First-principles data

When the reaction Hhfac → hfac* + H* (by O-H scission, opening one of the surface's Si-O bonds; Hhfac = hexafluoroacetylacetone (enol)) on amorphous SiO<sub>2</sub> surface with an OH density of 4.1 nm⁻² (1.45 nm² cell, gas at 10 Pa) is calculated with transition-state theory on optB88-vdW//r2SCAN+rVV10 (remark: r2SCAN+rVV10 missed its lab check on sticking probabilities; one patch of a glass that a learned potential made; the slab has a lower form; with estimated vibrations), the lg(k/s⁻¹) for the reaction starting from the adsorbed state, 250 °C is 0.9.

When the reaction Zr(NMe2)4 → Zr(NMe2)3* + NMe2* (Zr(NMe2)4 = tetrakis(dimethylamido)zirconium) at a full inhibitor layer of acetic acid (bound by AcOH + OH* → C2H3O2* + H2O; 4.5 per nm²), less one molecule per cell, on m-ZrO<sub>2</sub>(-111) hydroxylated with 4.5 bridging OH nm⁻² (1.33 nm² cell, gas at 10 Pa) is calculated with transition-state theory on optB88-vdW//r2SCAN+rVV10 (remark: not checked against measurements; from a constrained structure, not a true saddle; with estimated vibrations), the lg(k/s⁻¹) for the reaction starting from the adsorbed state, 250 °C is -1.2.

We ran transition-state theory on optB88-vdW//r2SCAN+rVV10 on the reaction WCl5 → WCl5* (between the inhibitors) at a full inhibitor layer of butanethiol (bound by BuSH → C4H9* + S* + ½ H2; 2.7 per nm²) on bare W(110) (1.48 nm² cell, gas at 10 Pa) (remark: not checked against measurements; from a constrained structure, not a true saddle; the adsorbed precursor is ionized, so this holds only at about one per cell; the inhibitors move aside, over an unknown barrier; the top may be a constrained point on the way into the layer; with estimated vibrations) and found that its lg(k/s⁻¹) for the reaction starting from the adsorbed state, 400 °C is 9.3.

When the reaction MoO2Cl2 → MoO2Cl* + Cl* at a full inhibitor layer of butylphosphonic acid (bound by BuPO3H2 → PC4H10O3* + ½ H2; 5.9 per nm²) on bare Mo(110) (1.54 nm² cell, gas at 10 Pa) is calculated with transition-state theory on rev-vdW-DF2//r2SCAN+rVV10 (remark: not checked against measurements; from a constrained structure, not a true saddle; its electronic state is in doubt; the adsorbed precursor is ionized, so this holds only at about one per cell; the inhibitors move aside, over an unknown barrier; with estimated vibrations), the lg(k/s⁻¹) for the reaction starting from the adsorbed state, 400 °C is -32.7.

When the reaction O-H* + HfCpCl3 → O-HfCl3* + CpH (HfCpCl3 = trichloro(cyclopentadienyl)hafnium) on a-WO<sub>3</sub> with 4.1 OH/nm² (W native oxide model) (1.46 nm² cell, gas at 10 Pa) is calculated with transition-state theory on HSE06-D3(BJ)//r2SCAN+rVV10 (remark: r2SCAN+rVV10 missed its lab check on sticking probabilities; one patch of a glass that a learned potential made; with estimated vibrations), the lg(k/s⁻¹) for the reaction starting from the adsorbed state, 250 °C is 3.4.

When the reaction O-[C3H9Si]* + Hf(NMe2)4 → O-Hf(NMe2)3* + [C3H9Si]NMe2 (Hf(NMe2)4 = tetrakis(dimethylamido)hafnium) at a full inhibitor layer of methoxytrimethylsilane (bound by SiMe3(OMe) + H* → SiC3H9* + CH4O; 2.5 per nm²), less one molecule per cell, on amorphous HfO<sub>2</sub> surface with an OH density of 6.7 nm⁻² (1.19 nm² cell, gas at 10 Pa) is calculated with transition-state theory on optB88-vdW//r2SCAN+rVV10 (remark: not checked against measurements; one patch of a glass that a learned potential made; with estimated vibrations), the lg(k/s⁻¹) for the reaction starting from the adsorbed state, 250 °C is -7.2.

We ran transition-state theory on rev-vdW-DF2//r2SCAN+rVV10 on the reaction [C5HF6O2]* + MoO2Cl2 → Cl* + [C5HF6O2]MoO2Cl* at a full inhibitor layer of hexafluoroacetylacetone (enol) (bound by Hhfac → C5HO2F6* + ½ H2; 2.8 per nm²) on clean (100) surface of TiN (1.78 nm² cell, gas at 10 Pa) (remark: not checked against measurements; its electronic state is in doubt; with estimated vibrations) and found that its lg(k/s⁻¹) for the reaction starting from the adsorbed state, 400 °C is -9.4.

We ran transition-state theory on rev-vdW-DF2//r2SCAN+rVV10 on the reaction BCl3 → BCl2* + Cl* (opening one of the surface's Si-Si bonds) on Si(100)-(2×1), with one H on each dimer atom (1.18 nm² cell, gas at 10 Pa) (remark: this method missed its lab check on sticking probabilities; with estimated vibrations) and found that its lg(k/s⁻¹) for the reaction starting from the adsorbed state, 250 °C is -5.2.

When the reaction [C11H19O2]* + HfCl4 → Cl* + [C11H19O2]HfCl3 at a full inhibitor layer of 2,2,6,6-tetramethyl-3,5-heptanedione (enol) (bound by Hthd + NH2* → C11H19O2* + NH3; 1.7 per nm²) on non-crystalline Si<sub>3</sub>N<sub>4</sub> with 4.3 surface NH<sub>2</sub> and 4.3 surface NH per square nanometer (1.16 nm² cell, gas at 10 Pa) is calculated with transition-state theory on HSE06-D3(BJ)//r2SCAN+rVV10 (remark: not checked against measurements; from a constrained structure, not a true saddle; its edge-sharing tetrahedra may be unusually reactive; one patch of a glass that a learned potential made; the slab has a lower form; with estimated vibrations), the lg(k/s⁻¹) for the reaction starting from the adsorbed state, 250 °C is -19.8.

When the reaction Hf(NMe2)4 → Hf(NMe2)3* + NMe2* (Hf(NMe2)4 = tetrakis(dimethylamido)hafnium) at a full inhibitor layer of acetic acid (bound by AcOH → C2H3O2* + ½ H2; 7.6 per nm²), less one molecule per cell, on bare Ru(0001) surface (1.57 nm² cell, gas at 10 Pa) is calculated with transition-state theory on optB88-vdW//r2SCAN+rVV10 (remark: not checked against measurements; a surface atom is drawn up, over an unknown barrier; from a constrained structure, not a true saddle; with estimated vibrations), the lg(k/s⁻¹) for the reaction starting from the adsorbed state, 250 °C is -38.2.

We ran transition-state theory on optB88-vdW//r2SCAN+rVV10 on the reaction MoCl5 → MoCl4* + Cl* at a full inhibitor layer of butanethiol (bound by BuSH → C4H9S* + ½ H2; 6.1 per nm²), less one molecule per cell, on bare Cu(111) surface (1.48 nm² cell, gas at 10 Pa) (remark: not checked against measurements; each molecule is taken to wait as the bound ion; from a constrained structure, not a true saddle; includes a rearrangement of the surface; the adsorbed precursor is ionized, so this holds only at about one per cell; the inhibitors move aside, over an unknown barrier; the top may be a constrained point on the way into the layer; with estimated vibrations) and found that its lg(k/s⁻¹) for the reaction starting from the adsorbed state, 400 °C is 6.8.

We ran transition-state theory on optB88-vdW//r2SCAN+rVV10 on the reaction [C5H7O2]* + Mo(NtBu)2(NMe2)2 → NMe2* + [C5H7O2]Mo(NtBu)2(NMe2)* (Mo(NtBu)2(NMe2)2 = bis(tert-butylimido)bis(dimethylamido)molybdenum) at a full inhibitor layer of acetylacetone (enol) (bound by Hacac + OH* → C5H7O2* + H2O; 3.6 per nm²), less one molecule per cell, on amorphous Al<sub>2</sub>O<sub>3</sub> surface with an OH density of 7.2 nm⁻² (1.11 nm² cell, gas at 10 Pa) (remark: not checked against measurements; a lower path may exist; crowded by its periodic images; one patch of a glass that a learned potential made; the slab has a lower form; with estimated vibrations) and found that its lg(k/s⁻¹) for the reaction starting from the adsorbed state, 250 °C is -18.1.

We ran transition-state theory on optB88-vdW//r2SCAN+rVV10 on the reaction O-H* + Ru(tmm)(CO)3 → O-Ru(CO)3(tmm·H)* (Ru(tmm)(CO)3 = tricarbonyl(trimethylenemethane)ruthenium) at a full inhibitor layer of acetylacetone (enol) (bound by Hacac + OH* → C5H7O2* + H2O; 2.8 per nm²), less one molecule per cell, on wurtzite CoO(0001) with 5.7 bridging OH per nm² (a model of cobalt's native oxide) (1.40 nm² cell, gas at 10 Pa) (remark: not checked against measurements; from a constrained structure, not a true saddle; the true top may be higher; this method nearly closes the oxide's gap; with estimated vibrations) and found that its lg(k/s⁻¹) for the reaction starting from the adsorbed state, 250 °C is -2.7.

When the reaction Ru(EtCp)(NC4H4) → Ru(NC4H4)* + EtCp* (Ru(EtCp)(NC4H4) = (ethylcyclopentadienyl)(pyrrolyl)ruthenium) on Cu2O(100) with 5.6 bridging OH per nm² (a model of copper's native oxide) (1.43 nm² cell, gas at 10 Pa) is calculated with transition-state theory on rev-vdW-DF2//r2SCAN+rVV10 (remark: this method missed its lab check on sticking probabilities; with estimated vibrations), the lg(k/s⁻¹) for the reaction starting from the adsorbed state, 250 °C is -20.8.

When the reaction NH2* + BuPO3H2 → O2P(OH)Bu* + NH3 (BuPO3H2 = butylphosphonic acid) on AlN(0001), with NH2 on three in four of the top Al atoms and NH3 on the rest (1.00 nm² cell, gas at 10 Pa) is calculated with transition-state theory on HSE06-D3(BJ)//r2SCAN+rVV10 (remark: r2SCAN+rVV10 missed its lab check on sticking probabilities; a higher saddle may lie on the way; the polar slab has an unscreened field; with estimated vibrations), the lg(k/s⁻¹) for the reaction starting from the adsorbed state, 250 °C is -15.0.

When the reaction [CH3O]* + Hf(NMe2)4 → NMe2* + [CH3O]Hf(NMe2)3 (Hf(NMe2)4 = tetrakis(dimethylamido)hafnium) at a full inhibitor layer of trimethoxy(propyl)silane (bound by Si(nPr)(OMe)3 → SiC5H13O2* + CH3O*; 1.3 per nm²) on bare TiSi<sub>2</sub>(001) in the C54 phase (1.57 nm² cell, gas at 10 Pa) is calculated with transition-state theory on rev-vdW-DF2//r2SCAN+rVV10 (remark: not checked against measurements; a higher saddle may lie on the way; an unconfirmed saddle; the slab has a lower form; with estimated vibrations), the lg(k/s⁻¹) for the reaction starting from the adsorbed state, 250 °C is -3.6.